{"formula": "Co₅IrRu₄", "sg": "No. 156", "xc": "DFT-PBEsol", "a [Å]": 2.629, "c [Å]": 20.32}
{"formula": "ZnHgS2", "sg": "Pmc21", "xc": "Stillinger-Weber (force field)", "volume [Å³ per atom]": 22}
{"formula": "Mn2FeGa", "sg": "P4/mmm", "case": "neutral Mn vacancy, 32-atom cell, from the pure elements", "xc": "DFT (r2SCAN)", "remark": "doubtful: it relaxed to a cell whose proportions differ from the given one's by over 8%", "defect formation energy [eV]": 1.5}
{"formula": "Sn₂Ca₂TeSeO₁₂", "sg": "No. 5", "xc": "evGW0@r2SCAN", "calculated VBM–CBM gap [eV]": 5.2}
{"formula": "Cu3SbS4", "sg": "Pmn21", "xc": "HSEsol", "electronic DOS in a window of about ±0.4 eV centered on the Fermi energy [states/eV per atom]": 0.006}
{"formula": "Ni₄Pt₄Co", "sg": "No. 139", "xc": "MACE-MPA-0 (machine-learned potential)", "volume [Å³ per atom]": 13}
{"formula": "Sc₄GeTe₄", "sg": "No. 12", "xc": "DFT-PBEsol", "volume [Å³ per atom]": 26}
{"formula": "CuHgInTe3", "sg": "Cm", "case": "neutral Te interstitial, 36-atom cell, from the pure elements", "xc": "hybrid DFT (HSE06)", "remark": "doubtful: it includes the strain energy of another functional's geometry", "defect formation energy [eV]": 2.0}
{"formula": "V₂Ti₂ZrN₅", "sg": "No. 139", "case": "(110) slab, 6.4 Å thick layer", "xc": "vdW-DF-cx", "workfunction [eV]": 2.9}
{"formula": "Sn₃Te₄", "sg": "No. 166", "case": "Neᵢ⁰, in the tin-rich limit, using a cell of 28 atoms", "xc": "r2SCAN+rVV10", "defect formation energy [eV]": 0.6}
{"formula": "Sn₃Mg₄Ba₂Sb", "sg": "No. 115", "case": "Si_{Sb}, 1 out of 4", "xc": "BEEF-vdW", "remark": "doubtful", "electronic DOS in a window of about ±0.4 eV centered on the Fermi energy [states/eV per atom]": 0.267}
{"formula": "LaCu3", "sg": "P63/mmc", "xc": "DFT-PBEsol", "B_0 [GPa]": 79}